DFT results

InGaN2 (space group R3m) | DFT (LDA) (remark: doubtful: the gap is so narrow that the bands may be inverted) | hole mass (harmonic mean over directions): 0.124 m_e
Y₂Sc₂InN₅ (space group R3m) | DFT (PBEsol) | hole mass (harmonic mean over directions): 0.414 m_e
InGaAlN₃ (space group Cm), -1.5% equibiaxial strain in (001) | DFT (PBEsol) | hole mass (harmonic mean over directions): 0.466 m_e | energy relative to the unstrained cell: 5.296 meV/atom | mean in-plane stress, positive in tension: -4.509 GPa
GaSc₂N₃ (space group P3m1) | DFT (PBEsol) | hole mass (harmonic mean over directions): 3.402 m_e